Calculated properties

According to unimolecular rate theory on CCSD(T)//PBE0-D3(BJ), gaseous Zn(C2H5)2 (at 10 Pa with 100 Pa N$_{2}$ as the bath gas) (remark: the same calculation in ωB97M-V missed its lab check on main-group rates; faster routes may be missing) has a log10 of the total unimolecular decomposition rate constant in s⁻¹ at 100 °C, one-step channels of -14.1, a log10 of the total unimolecular decomposition rate constant in s⁻¹ at 200 °C, one-step channels of -8.4, a log10 of the total unimolecular decomposition rate constant in s⁻¹ at 300 °C, one-step channels of -4.7, a log10 of the total unimolecular decomposition rate constant in s⁻¹ at 400 °C, one-step channels of -2.1 and a temperature at which the total single-step unimolecular decomposition rate constant reaches 0.01 s⁻¹ of 400 °C.
At the unimolecular rate theory on PBE0-D3(BJ) level, gaseous CH3CH2NH2 (at 10 Pa with 100 Pa N$_{2}$ as the bath gas) (remark: the same calculation in ωB97M-V missed its lab check on main-group rates) shows a log10 of the total unimolecular decomposition rate constant in s⁻¹ at 100 °C, one-step channels of -25.3, a log10 of the total unimolecular decomposition rate constant in s⁻¹ at 200 °C, one-step channels of -17.1, a log10 of the total unimolecular decomposition rate constant in s⁻¹ at 300 °C, one-step channels of -11.5, a log10 of the total unimolecular decomposition rate constant in s⁻¹ at 400 °C, one-step channels of -7.4 and a temperature at which the total single-step unimolecular decomposition rate constant reaches 0.01 s⁻¹ of 605 °C.